Q: What does HSE06 + SOC give for Ga0.25In0.75As/In0.1875Al0.8125As0.5625Sb0.4375 on a (001) InP substrate?
A: The conduction band offset (In0.1875Al0.8125As0.5625Sb0.4375 relative to Ga0.25In0.75As) is 1.08 eV, the valence band offset (Ga0.25In0.75As relative to In0.1875Al0.8125As0.5625Sb0.4375) is 0.0198 eV, the theoretical band gap E_g of Ga0.25In0.75As is 0.448 eV and the theoretical band gap E_g of In0.1875Al0.8125As0.5625Sb0.4375 is 1.55 eV.

Task: estimate the HSE06 + SOC result for GaAs0.0625Sb0.9375/In0.1875Al0.8125As0.9375Sb0.0625 on AlAs0.375Sb0.625(001).
Answer: conduction band offset (In0.1875Al0.8125As0.9375Sb0.0625 relative to GaAs0.0625Sb0.9375) 0.00227 eV, valence band offset (GaAs0.0625Sb0.9375 relative to In0.1875Al0.8125As0.9375Sb0.0625) 0.878 eV, theoretical band gap E_g of GaAs0.0625Sb0.9375 0.638 eV and theoretical band gap E_g of In0.1875Al0.8125As0.9375Sb0.0625 1.52 eV

Task: estimate the a dielectric-dependent hybrid + SOC result for β-Ga1.75Al0.25O3/β-AlGa0.75In0.25O3 on a (−201) β-Ga1.75Al0.25O3 substrate.
Answer: conduction band offset (β-AlGa0.75In0.25O3 relative to β-Ga1.75Al0.25O3) 0.449 eV, theoretical band gap E_g of β-Ga1.75Al0.25O3 5.31 eV and theoretical band gap E_g of β-AlGa0.75In0.25O3 5.78 eV

Task: estimate the a dielectric-dependent hybrid + SOC result for β-Al0.25In0.5Ga1.25O3/β-AlGa0.75In0.25O3 on a (010) β-Ga2O3 substrate.
Answer: conduction band offset (β-AlGa0.75In0.25O3 relative to β-Al0.25In0.5Ga1.25O3) 0.963 eV, theoretical band gap E_g of β-Al0.25In0.5Ga1.25O3 4.58 eV and theoretical band gap E_g of β-AlGa0.75In0.25O3 5.73 eV

Q: What does HSE06 + SOC give for Ge/GaSb0.5625As0.4375 on a (110) GaAs0.75Sb0.25 substrate (remark: this method failed a lab check: barrier for electrons)?
A: The conduction band offset (GaSb0.5625As0.4375 relative to Ge) is 0.383 eV.

Q: What does HSE06 + SOC give for GaAs0.5625Sb0.4375/In0.0625Al0.9375As on InP(001)?
A: The conduction band offset (In0.0625Al0.9375As relative to GaAs0.5625Sb0.4375) is 0.217 eV, the valence band offset (GaAs0.5625Sb0.4375 relative to In0.0625Al0.9375As) is 0.752 eV, the theoretical band gap E_g of GaAs0.5625Sb0.4375 is 0.690 eV and the theoretical band gap E_g of In0.0625Al0.9375As is 1.66 eV.

Q: What does HSE06 + SOC give for Al0.8125Ga0.1875As0.3125P0.6875/ZnSe on a (110) GaAs0.6875P0.3125 substrate (remark: this method failed a lab check: barrier for electrons)?
A: The conduction band offset (ZnSe relative to Al0.8125Ga0.1875As0.3125P0.6875) is 0.0188 eV.

Q: What does HSE06 + SOC give for In0.5625Ga0.4375As/AlAs0.125Sb0.875 on InP(001)?
A: The conduction band offset (AlAs0.125Sb0.875 relative to In0.5625Ga0.4375As) is 0.911 eV, the valence band offset (In0.5625Ga0.4375As relative to AlAs0.125Sb0.875) is -0.336 eV, the theoretical band gap E_g of In0.5625Ga0.4375As is 0.601 eV and the theoretical band gap E_g of AlAs0.125Sb0.875 is 1.18 eV.

Q: What does HSE06 + SOC give for In0.25Ga0.75As0.3125Sb0.6875/In0.25Al0.75As0.1875Sb0.8125 on a (001) InAs substrate?
A: The conduction band offset (In0.25Al0.75As0.1875Sb0.8125 relative to In0.25Ga0.75As0.3125Sb0.6875) is 0.792 eV, the valence band offset (In0.25Ga0.75As0.3125Sb0.6875 relative to In0.25Al0.75As0.1875Sb0.8125) is 0.252 eV, the theoretical band gap E_g of In0.25Ga0.75As0.3125Sb0.6875 is 0.336 eV and the theoretical band gap E_g of In0.25Al0.75As0.1875Sb0.8125 is 1.38 eV.

Q: What does HSE06 + SOC give for AlSb0.4375As0.5625/In0.1875Al0.8125As0.6875Sb0.3125 on a (001) InP substrate?
A: The conduction band offset (In0.1875Al0.8125As0.6875Sb0.3125 relative to AlSb0.4375As0.5625) is 0.104 eV, the valence band offset (AlSb0.4375As0.5625 relative to In0.1875Al0.8125As0.6875Sb0.3125) is -0.0342 eV, the theoretical band gap E_g of AlSb0.4375As0.5625 is 1.55 eV and the theoretical band gap E_g of In0.1875Al0.8125As0.6875Sb0.3125 is 1.62 eV.

Task: estimate the a dielectric-dependent hybrid + SOC result for β-Ga2O3/β-Al0.75In0.5Ga0.75O3 on β-Ga2O3(−201).
Answer: conduction band offset (β-Al0.75In0.5Ga0.75O3 relative to β-Ga2O3) 0.180 eV, theoretical band gap E_g of β-Ga2O3 5.05 eV and theoretical band gap E_g of β-Al0.75In0.5Ga0.75O3 4.97 eV

Task: estimate the HSE06 + SOC result for Ge/Si0.75Ge0.25 on Ge(110).
Answer: conduction band offset (Si0.75Ge0.25 relative to Ge) -0.305 eV, valence band offset (Ge relative to Si0.75Ge0.25) 0.432 eV, theoretical band gap E_g of Ge 0.716 eV and theoretical band gap E_g of Si0.75Ge0.25 0.843 eV

Q: What does HSE06 + SOC give for CdSe/Cd0.5625Zn0.4375Te on a (001) ZnTe substrate?
A: The conduction band offset (Cd0.5625Zn0.4375Te relative to CdSe) is 0.971 eV, the valence band offset (CdSe relative to Cd0.5625Zn0.4375Te) is -0.878 eV, the theoretical band gap E_g of CdSe is 1.38 eV and the theoretical band gap E_g of Cd0.5625Zn0.4375Te is 1.47 eV.

Q: What does HSE06 + SOC give for Ge/MgSe0.0625S0.9375 on a (110) GaAs substrate (remark: this method failed a lab check: barrier for electrons)?
A: The conduction band offset (MgSe0.0625S0.9375 relative to Ge) is 0.481 eV.

Task: estimate the HSE06 + SOC result for GaSb0.25As0.75/In0.125Al0.125Ga0.75As0.9375Sb0.0625 on a (001) GaAs substrate.
Answer: conduction band offset (In0.125Al0.125Ga0.75As0.9375Sb0.0625 relative to GaSb0.25As0.75) -0.0491 eV, valence band offset (GaSb0.25As0.75 relative to In0.125Al0.125Ga0.75As0.9375Sb0.0625) 0.266 eV, theoretical band gap E_g of GaSb0.25As0.75 0.941 eV and theoretical band gap E_g of In0.125Al0.125Ga0.75As0.9375Sb0.0625 1.16 eV

Task: estimate the HSE06 + SOC result for Ge0.3125Si0.6875/Ge0.15625Si0.84375 on a (001) Si substrate.
Answer: conduction band offset (Ge0.15625Si0.84375 relative to Ge0.3125Si0.6875) -0.0578 eV, valence band offset (Ge0.3125Si0.6875 relative to Ge0.15625Si0.84375) 0.163 eV, theoretical band gap E_g of Ge0.3125Si0.6875 0.896 eV and theoretical band gap E_g of Ge0.15625Si0.84375 1.00 eV

Q: What does HSE06 + SOC give for Si0.40625Ge0.59375/Si0.875Sn0.125 on Si(001)?
A: The conduction band offset (Si0.875Sn0.125 relative to Si0.40625Ge0.59375) is -0.241 eV, the valence band offset (Si0.40625Ge0.59375 relative to Si0.875Sn0.125) is 0.127 eV, the theoretical band gap E_g of Si0.40625Ge0.59375 is 0.713 eV and the theoretical band gap E_g of Si0.875Sn0.125 is 0.600 eV.

Q: What does HSE06 + SOC give for Cd0.8125Zn0.1875Se/Mg0.8125Cd0.1875Se on a (001) Zn0.375Cd0.625Se substrate?
A: The conduction band offset (Mg0.8125Cd0.1875Se relative to Cd0.8125Zn0.1875Se) is 0.883 eV, the valence band offset (Cd0.8125Zn0.1875Se relative to Mg0.8125Cd0.1875Se) is 0.659 eV, the theoretical band gap E_g of Cd0.8125Zn0.1875Se is 1.47 eV and the theoretical band gap E_g of Mg0.8125Cd0.1875Se is 3.02 eV.

Q: What does HSE06 + SOC give for InAs/AlAs on a (110) In0.962Ga0.038P substrate?
A: The conduction band offset (AlAs relative to InAs) is 0.838 eV, the valence band offset (InAs relative to AlAs) is 0.610 eV, the theoretical band gap E_g of InAs is 0.372 eV and the theoretical band gap E_g of AlAs is 1.82 eV.

Q: What does HSE06 + SOC give for CdS0.375Se0.5625Te0.0625/Zn0.625Cd0.375Se0.375Te0.625 on a (001) ZnTe substrate?
A: The conduction band offset (Zn0.625Cd0.375Se0.375Te0.625 relative to CdS0.375Se0.5625Te0.0625) is 0.645 eV, the valence band offset (CdS0.375Se0.5625Te0.0625 relative to Zn0.625Cd0.375Se0.375Te0.625) is -0.573 eV, the theoretical band gap E_g of CdS0.375Se0.5625Te0.0625 is 1.43 eV and the theoretical band gap E_g of Zn0.625Cd0.375Se0.375Te0.625 is 1.50 eV.

Task: estimate the HSE06 + SOC result for Cd0.9375Zn0.0625Se/Cd0.375Mg0.625Se0.875Te0.125 on a (001) Zn0.125Cd0.875Se substrate.
Answer: conduction band offset (Cd0.375Mg0.625Se0.875Te0.125 relative to Cd0.9375Zn0.0625Se) 0.722 eV, valence band offset (Cd0.9375Zn0.0625Se relative to Cd0.375Mg0.625Se0.875Te0.125) 0.122 eV, theoretical band gap E_g of Cd0.9375Zn0.0625Se 1.41 eV and theoretical band gap E_g of Cd0.375Mg0.625Se0.875Te0.125 2.25 eV

Q: What does HSE06 + SOC give for Zn0.375Cd0.625Se/Cd0.4375Mg0.5625S0.4375Se0.5625 on InP(001)?
A: The conduction band offset (Cd0.4375Mg0.5625S0.4375Se0.5625 relative to Zn0.375Cd0.625Se) is 0.453 eV, the valence band offset (Zn0.375Cd0.625Se relative to Cd0.4375Mg0.5625S0.4375Se0.5625) is 0.663 eV, the theoretical band gap E_g of Zn0.375Cd0.625Se is 1.62 eV and the theoretical band gap E_g of Cd0.4375Mg0.5625S0.4375Se0.5625 is 2.73 eV.

Q: What does HSE06 + SOC give for Zn0.75Mg0.25Se/AlP on GaAs0.6875P0.3125(110) (remark: this method failed a lab check: barrier for electrons)?
A: The conduction band offset (AlP relative to Zn0.75Mg0.25Se) is -0.206 eV.

Task: estimate the HSE06 + SOC result for GaSb/Al0.0625Ga0.9375As0.3125Sb0.6875 on a (001) GaSb substrate.
Answer: conduction band offset (Al0.0625Ga0.9375As0.3125Sb0.6875 relative to GaSb) -0.244 eV, valence band offset (GaSb relative to Al0.0625Ga0.9375As0.3125Sb0.6875) 0.0598 eV, theoretical band gap E_g of GaSb 0.589 eV and theoretical band gap E_g of Al0.0625Ga0.9375As0.3125Sb0.6875 0.405 eV

Q: What does HSE06 + SOC give for GaSb/AlSb0.5625As0.4375 on a (001) GaSb substrate?
A: The conduction band offset (AlSb0.5625As0.4375 relative to GaSb) is 0.121 eV, the valence band offset (GaSb relative to AlSb0.5625As0.4375) is 0.592 eV, the theoretical band gap E_g of GaSb is 0.589 eV and the theoretical band gap E_g of AlSb0.5625As0.4375 is 1.30 eV.

Q: What does HSE06 + SOC give for GaSb/In0.1875Al0.8125As on In0.535Al0.465As(001)?
A: The conduction band offset (In0.1875Al0.8125As relative to GaSb) is -0.143 eV, the valence band offset (GaSb relative to In0.1875Al0.8125As) is 1.24 eV, the theoretical band gap E_g of GaSb is 0.650 eV and the theoretical band gap E_g of In0.1875Al0.8125As is 1.74 eV.

Q: What does HSE06 + SOC give for GaAs/Ga0.3125Al0.6875As on a (001) GaAs substrate?
A: The conduction band offset (Ga0.3125Al0.6875As relative to GaAs) is 0.253 eV, the valence band offset (GaAs relative to Ga0.3125Al0.6875As) is 0.397 eV, the theoretical band gap E_g of GaAs is 1.30 eV and the theoretical band gap E_g of Ga0.3125Al0.6875As is 1.95 eV.

Task: estimate the HSE06 + SOC result for In0.25Ga0.75As0.1875Sb0.8125/AlSb0.5As0.5 on a (001) In0.625Al0.375As substrate.
Answer: conduction band offset (AlSb0.5As0.5 relative to In0.25Ga0.75As0.1875Sb0.8125) 0.309 eV, valence band offset (In0.25Ga0.75As0.1875Sb0.8125 relative to AlSb0.5As0.5) 0.836 eV, theoretical band gap E_g of In0.25Ga0.75As0.1875Sb0.8125 0.405 eV and theoretical band gap E_g of AlSb0.5As0.5 1.55 eV

Q: What does HSE06 + SOC give for Ga0.5In0.5Sb/In0.375Al0.1875Ga0.4375Sb on a (001) In0.25Al0.75Sb substrate?
A: The conduction band offset (In0.375Al0.1875Ga0.4375Sb relative to Ga0.5In0.5Sb) is 0.168 eV, the valence band offset (Ga0.5In0.5Sb relative to In0.375Al0.1875Ga0.4375Sb) is 0.107 eV, the theoretical band gap E_g of Ga0.5In0.5Sb is 0.271 eV and the theoretical band gap E_g of In0.375Al0.1875Ga0.4375Sb is 0.546 eV.

Task: estimate the HSE06 + SOC result for ZnTe/MgTe on a (110) Zn0.5Mg0.5Te substrate.
Answer: conduction band offset (MgTe relative to ZnTe) 0.619 eV, valence band offset (ZnTe relative to MgTe) 0.709 eV, theoretical band gap E_g of ZnTe 1.63 eV and theoretical band gap E_g of MgTe 2.96 eV

Q: What does HSE06 + SOC give for Zn0.125Cd0.875Se/Cd0.3125Mg0.6875Se on Zn0.25Cd0.75Se(001)?
A: The conduction band offset (Cd0.3125Mg0.6875Se relative to Zn0.125Cd0.875Se) is 0.750 eV, the valence band offset (Zn0.125Cd0.875Se relative to Cd0.3125Mg0.6875Se) is 0.514 eV, the theoretical band gap E_g of Zn0.125Cd0.875Se is 1.44 eV and the theoretical band gap E_g of Cd0.3125Mg0.6875Se is 2.70 eV.

Q: What does HSE06 + SOC give for Ga0.625In0.375As/In0.875Al0.0625Ga0.0625P on a (001) In0.375Al0.625As substrate?
A: The conduction band offset (In0.875Al0.0625Ga0.0625P relative to Ga0.625In0.375As) is 0.349 eV, the valence band offset (Ga0.625In0.375As relative to In0.875Al0.0625Ga0.0625P) is 0.479 eV, the theoretical band gap E_g of Ga0.625In0.375As is 0.726 eV and the theoretical band gap E_g of In0.875Al0.0625Ga0.0625P is 1.55 eV.